First-principles data

HSE06 hybrid DFT gives a magnesium-for-aluminum substitution next to a magnesium-for-aluminum substitution in wurtzite AlN (charge 0, spin 1, about Cs symmetry, nucleus: Al with 4 N at 1.87 to 1.91 Å, 2.93 Å from the atom with the most spin) (remark: the isotropic part lacks core polarization) a ²⁷Al principal hyperfine constant Aii (smallest in magnitude) of -10.0 MHz, an aluminum-27 A-tensor principal value ranked second by magnitude of -11.6 MHz and a ²⁷Al principal hyperfine constant Aii (largest in magnitude) of -11.7 MHz.

HSE06 hybrid DFT predicts that an aluminum-site vacancy next to a gallium-for-aluminum substitution in θ-Al₂O₃ (charge -2, spin 1/2, on the Al site with 4 O at a mean 1.77 Å and the Al site with 4 O at a mean 1.77 Å, about C1 symmetry, nucleus: Al with 6 O at 1.84 to 2.05 Å, 1.89 Å from the atom with the most spin) (remark: the isotropic part lacks core polarization) has a ²⁷Al principal hyperfine constant Aii (smallest in magnitude) of -22.4 MHz, an aluminum-27 A-tensor principal value ranked second by magnitude of -25.8 MHz and a ²⁷Al principal hyperfine constant Aii (largest in magnitude) of -26.1 MHz.